First-principles data

NaEu2S3 in Immm
functional: r2SCAN
TD-DFT optical penetration depth δp at λ = 30.4 nm: 29.5 nm
TD-DFT optical penetration depth δp at λ = 58.4 nm: 20.7 nm
reflectivity at 30.4 nm (TDDFT): 0.58 %
reflectivity at 58.4 nm (TDDFT): 2.1 %

Al2Cd5Te8 in No. 119
functional: r2SCAN
TD-DFT optical penetration depth δp at λ = 30.4 nm: 38.6 nm
TD-DFT optical penetration depth δp at λ = 58.4 nm: 35.7 nm
reflectivity at 30.4 nm (TDDFT): 0.10 %
reflectivity at 58.4 nm (TDDFT): 1.54 %

AlNiMn in No. 194
functional: r2SCAN
TD-DFT optical penetration depth δp at λ = 30.4 nm: 26.0 nm
TD-DFT optical penetration depth δp at λ = 58.4 nm: 13.2 nm
reflectivity at 30.4 nm (TDDFT): 0.35 %
reflectivity at 58.4 nm (TDDFT): 8.6 %

wurtzite-derived MoZn3N4
functional: r2SCAN
TD-DFT optical penetration depth δp at λ = 30.4 nm: 17.0 nm
TD-DFT optical penetration depth δp at λ = 58.4 nm: 11.8 nm
reflectivity at 30.4 nm (TDDFT): 0.63 %
reflectivity at 58.4 nm (TDDFT): 8.9 %

ZrSi2-type HfSi2
functional: r2SCAN
TD-DFT optical penetration depth δp at λ = 30.4 nm: 15.4 nm
TD-DFT optical penetration depth δp at λ = 58.4 nm: 58.2 nm
reflectivity at 30.4 nm (TDDFT): 0.75 %
reflectivity at 58.4 nm (TDDFT): 12.3 %

Na4SiO4 in No. 2
functional: r2SCAN
TD-DFT optical penetration depth δp at λ = 30.4 nm: 23.9 nm
TD-DFT optical penetration depth δp at λ = 58.4 nm: 13.4 nm
reflectivity at 30.4 nm (TDDFT): 0.29 %
reflectivity at 58.4 nm (TDDFT): 3.52 %

RuAs3O7 in C2221
functional: r2SCAN
TD-DFT optical penetration depth δp at λ = 30.4 nm: 20.6 nm
TD-DFT optical penetration depth δp at λ = 58.4 nm: 8.2 nm
reflectivity at 30.4 nm (TDDFT): 0.65 %
reflectivity at 58.4 nm (TDDFT): 11.2 %

RuLaCa2O6 in No. 7
functional: r2SCAN
TD-DFT optical penetration depth δp at λ = 30.4 nm: 14.2 nm
TD-DFT optical penetration depth δp at λ = 58.4 nm: 9.2 nm
reflectivity at 30.4 nm (TDDFT): 3.1 %
reflectivity at 58.4 nm (TDDFT): 5.7 %

Hf2CN in No. 166
functional: r2SCAN
TD-DFT optical penetration depth δp at λ = 30.4 nm: 6.6 nm
TD-DFT optical penetration depth δp at λ = 58.4 nm: 7.2 nm
reflectivity at 30.4 nm (TDDFT): 3.48 %
reflectivity at 58.4 nm (TDDFT): 23.3 %

TlMn2S4 in P2/m
functional: r2SCAN
TD-DFT optical penetration depth δp at λ = 30.4 nm: 42.5 nm
TD-DFT optical penetration depth δp at λ = 58.4 nm: 13.6 nm
reflectivity at 30.4 nm (TDDFT): 0.23 %
reflectivity at 58.4 nm (TDDFT): 9.4 %

face-centered cubic Au
functional: r2SCAN
TD-DFT optical penetration depth δp at λ = 30.4 nm: 8.7 nm
TD-DFT optical penetration depth δp at λ = 58.4 nm: 4.5 nm
reflectivity at 30.4 nm (TDDFT): 2.35 %
reflectivity at 58.4 nm (TDDFT): 21.0 %

AlPtBa2 in No. 160
functional: r2SCAN
TD-DFT optical penetration depth δp at λ = 30.4 nm: 42.7 nm
TD-DFT optical penetration depth δp at λ = 58.4 nm: 9.7 nm
reflectivity at 30.4 nm (TDDFT): 0.35 %
reflectivity at 58.4 nm (TDDFT): 5.7 %